First-principles data

initially bare hexagonal La2O3(0001) after adsorption of 3.3 HBr per nm², 1.20 nm^2 surface supercell
functional: r²SCAN+rVV10
remark: a rebuilt layer, which a real surface needn't reach
Bader charge state (average net charge) of newly added H attached to 1 O: 0.57 e
average H–O bond length of added H bonded to 1 O: 0.963 Å

clean Au(111) surface after uptake of 10.3 F atoms/nm², 0.87 nm^2 surface supercell
functional: r²SCAN+rVV10
remark: a rebuilt layer, which a real surface needn't reach
Bader charge state (average net charge) of newly added F attached to 2 Au: -0.60 e
average F–Au bond length of added F bonded to 2 Au: 2.194 Å

initially bare β-Si3N4(10-10), after replacing 4.5 N per nm² by 3 Br each, 1.32 nm² cell
functional: r²SCAN+rVV10
remark: a rebuilt layer, which a real surface needn't reach
Bader charge state (average net charge) of newly added Br attached to 1 Si: -0.71 e
average Br–Si bond length of added Br bonded to 1 Si: 2.200 Å